Calculated properties

ordered SnSe0.5Te0.5, free-standing 2D crystal by r2SCAN -> ionization energy 4.4 eV
BiOI, sheet, +2.25% biaxial strain in its plane by PBEsol -> ionization energy 6.5 eV
ordered Hf0.8Zr0.2Se2, free-standing 2D crystal, biaxially strained in plane by +1.5% by HISS+SOC -> ionization energy 6.5 eV
PbFBr, free-standing 2D crystal, same cell size and shape as PbFI by HSE06 -> ionization energy 7.9 eV